Within DFT-r2SCAN, Li2HOI (space group Pnma, No. 62) is found to have an electron effective mass of 0.42 m_e.